Formula & Space group & Method & Shear modulus μ [GPa] & Elastic modulus [GPa] \\
\hline
Ru3Ge7 & Im-3m & DFT (PBEsol) & 40 & 110 \\
orthorhombic Y₃Cu₂Ga₃ & Cmcm & r2SCAN meta-GGA & 49 & 123 \\
orthorhombic AgAsS & Pca2₁ & r2SCAN+D4 & 16 & 44 \\
HfV2O6 & C2/m & r2SCAN+U & 41 & 105 \\
Mn2CrO6 & P-31m & r2SCAN meta-GGA & 147 & 366 \\
Zr8C2N3 & C2/m & r2SCAN meta-GGA & 96 & 245 \\
orthorhombic NbO₂I & Pnma & r2SCAN+D4 & 26 & 64 \\
BaIn2Te2S2 & Cccm & r2SCAN meta-GGA & 14 & 35 \\
Pt2Zn3Sn2 & P63/mmc & r2SCAN+rVV10 & 43 & 117 \\
LiLa2NbO6 & P21/c & r2SCAN+U & 57 & 144 \\
orthorhombic Sr₂Pt₄In₃ & Cmce & r2SCAN meta-GGA & 29 & 79 \\
tetragonal thallium indium ditelluride & - & r2SCAN meta-GGA & 13 & 33 \\
orthorhombic Sr₂Sn & Pnma & r2SCAN meta-GGA & 16 & 40 \\
monoclinic ZnMo₂O₇ & P2₁ & r2SCAN meta-GGA & 15 & 33 \\
orthorhombic Sr₇TiN₆ & Pbcn & r2SCAN meta-GGA & 39 & 98 \\
tetragonal Li₄Zn₃Ga & P4̄m2 & r2SCAN meta-GGA & 36 & 87 \\
rhombohedral MgNiF₆ & R3̄ & r2SCAN+U+rVV10 & 42 & 100 \\
tetragonal Zr₂Cd₃ & I4/mmm & r2SCAN meta-GGA & 44 & 114 \\
Hf₂AlN MAX phase & P6₃/mmc & r2SCAN+rVV10 & 123 & 297 \\
rhombohedral Ba₄PdO₆ & R3̄c & r2SCAN meta-GGA & 40 & 103 \\
hexagonal Y₂Pt₃Cu & P6₃/mmc & r2SCAN meta-GGA & 64 & 169 \\
PaIn & P4/mmm & DFT-LDA & 63 & 154 \\
PrInTe2 & R-3m & r2SCAN+rVV10 & 20 & 50 \\
Ga2CrTe4 & P-3m1 & r2SCAN meta-GGA & 11 & 29 \\